Calculated properties

r2SCAN+rVV10 gives hexagonal La2O3(0001), initially bare, with 5.8 O per nm² each replaced by 2 Cl (1.20 nm² cell) (remark: a rebuilt layer, which a real surface needn't reach) a highest occupied level of the slab's upper half (relative to vacuum) of -7.10 eV and a lowest unoccupied level of the slab's upper half (relative to vacuum) of -2.62 eV.
HSE06//r2SCAN+rVV10 gives HF/hydroxylated m-ZrO2(001), θ(HF) = 3.7 nm⁻², bridging OH before adsorption 7.5 nm⁻² (1.07 nm² cell) a highest occupied level of the slab's upper half (relative to vacuum) of -8.21 eV and a lowest unoccupied level of the slab's upper half (relative to vacuum) of -2.77 eV.
HSE06//r2SCAN+rVV10 gives the GaAs(110) surface carrying 17.7 adsorbed fluorine atoms per nm², with no adsorbates beforehand (1.35 nm² cell) (remark: a rebuilt layer, which a real surface needn't reach; r2SCAN+rVV10 missed its lab check on level shifts) a highest occupied level of the slab's upper half (relative to vacuum) of -6.85 eV and a lowest unoccupied level of the slab's upper half (relative to vacuum) of -4.88 eV.
r2SCAN+rVV10 gives HCl-covered Si(111)-(2×2) adatom–rest-atom reconstruction (5.9 HCl per nm², starting from the bare surface) (1.53 nm² cell) (remark: a rebuilt layer, which a real surface needn't reach; this method missed its lab check on level shifts) a highest occupied level of the slab's upper half (relative to vacuum) of -5.51 eV and a lowest unoccupied level of the slab's upper half (relative to vacuum) of -4.21 eV.
r2SCAN+rVV10 predicts that the (10-10) surface of β-Si3N4 bearing 4.5 NH2 and 4.5 NH per nm², after 1.5 NH2 per nm² were replaced by Br (1.32 nm² cell) has a highest occupied level of the slab's upper half (relative to vacuum) of -5.37 eV and a lowest unoccupied level of the slab's upper half (relative to vacuum) of -1.02 eV.
HSE06//r2SCAN+rVV10 gives Ge(100)-(2×1):Cl (one Cl on each dimer atom) with 0.8 Cl per nm² replaced by F (1.28 nm² cell) (remark: r2SCAN+rVV10 missed its lab check on level shifts) a highest occupied level of the slab's upper half (relative to vacuum) of -6.74 eV and a lowest unoccupied level of the slab's upper half (relative to vacuum) of -5.01 eV.
HSE06//r2SCAN+rVV10 gives the α-quartz SiO2(0001) slab with 9.7 F per nm², in which 1.4 O per nm² had each been exchanged for 2 F (1.44 nm² cell) a highest occupied level of the slab's upper half (relative to vacuum) of -10.53 eV and a lowest unoccupied level of the slab's upper half (relative to vacuum) of -1.88 eV.
HSE06//r2SCAN+rVV10 gives AlN(0001) with three F for every four top Al atoms (1.00 nm² cell) (remark: the polar slab has an unscreened field) a highest occupied level of the slab's upper half (relative to vacuum) of -9.02 eV and a lowest unoccupied level of the slab's upper half (relative to vacuum) of -3.43 eV.
HSE06//r2SCAN+rVV10 predicts that initially bare α-Al2O3(1-102), after replacing 4.1 O per nm² by S (1.22 nm² cell) has a highest occupied level of the slab's upper half (relative to vacuum) of -7.34 eV and a lowest unoccupied level of the slab's upper half (relative to vacuum) of -2.58 eV.
r2SCAN+rVV10 predicts that the InP(110) surface carrying 4.1 adsorbed iodine atoms per nm², with no adsorbates beforehand (1.47 nm² cell) (remark: a rebuilt layer, which a real surface needn't reach; this method missed its lab check on level shifts) has a highest occupied level of the slab's upper half (relative to vacuum) of -5.73 eV and a lowest unoccupied level of the slab's upper half (relative to vacuum) of -4.78 eV.
r2SCAN+rVV10 gives initially unmodified, bare monoclinic HfO2(-111) in which 6.9 O per square nanometre have each given way to 2 Br (1.31 nm² cell) (remark: a rebuilt layer, which a real surface needn't reach) a highest occupied level of the slab's upper half (relative to vacuum) of -7.49 eV and a lowest unoccupied level of the slab's upper half (relative to vacuum) of -4.70 eV.
r2SCAN+rVV10 predicts that the GaN (0001) face bearing NH3 on one in four first-layer Ga atoms and NH2 on all the others, once Br has displaced 5.7 NH2/nm² (1.05 nm² cell) (remark: a rebuilt layer, which a real surface needn't reach; the polar slab has an unscreened field) has a highest occupied level of the slab's upper half (relative to vacuum) of -6.76 eV and a lowest unoccupied level of the slab's upper half (relative to vacuum) of -3.53 eV.
HSE06//r2SCAN+rVV10 predicts that a restructured, hydroxylated tetragonal-phase SrTiO3(001) slab, SrO-terminated, with OH bridging pairs of Sr and lattice OH, 1.7 OH per square nanometre swapped for Br (1.21 nm² cell) has a highest occupied level of the slab's upper half (relative to vacuum) of -7.26 eV and a lowest unoccupied level of the slab's upper half (relative to vacuum) of -3.50 eV.
HSE06//r2SCAN+rVV10 predicts that hydroxylated MgO(111), with 13.1 bridging OH per nm², after replacing 6.6 OH per nm² by Br (0.92 nm² cell) (remark: a rebuilt layer, which a real surface needn't reach) has a highest occupied level of the slab's upper half (relative to vacuum) of -7.99 eV.
r2SCAN+rVV10 gives the 4H-SiC(000-1) surface with every top C atom bearing one H, once 2.0 HCl/nm² have been adsorbed (0.98 nm² cell) (remark: a rebuilt layer, which a real surface needn't reach; on the hexagonally stacked one of this polytype's two terraces; this method missed its lab check on level shifts) a highest occupied level of the slab's upper half (relative to vacuum) of -5.42 eV and a lowest unoccupied level of the slab's upper half (relative to vacuum) of -2.49 eV.
HSE06//r2SCAN+rVV10 gives initially bare monoclinic WO3(001), after replacing 2.8 O per nm² by 2 Br each (1.08 nm² cell) a highest occupied level of the slab's upper half (relative to vacuum) of -7.63 eV and a lowest unoccupied level of the slab's upper half (relative to vacuum) of -6.29 eV.